Computed values

Compound	Case	Functional	Effective coordination number of Na	Mean bond length of Na [Å]	Effective coordination number of Hf	Mean bond length of Hf [Å]	Effective coordination number of O	Mean bond length of O [Å]
antipolar orthorhombic (Pbca) HfO2 with Na on 6.25% of the cation sites and compensating vacancies on 4.69% of the O sites	stress-free, one quasi-random Hf30Na2O61 cell	r²SCAN+rVV10	5.3	2.326	6.5	2.120	3.4	2.123